Simulation summary

Q: What does PBE give for a 2D sheet of HfSnSeS₃?
A: The mixing enthalpy ΔH_mix with respect to HfSnSe₄ and HfSnS₄ in the same 2D structure is 11.87 meV/atom.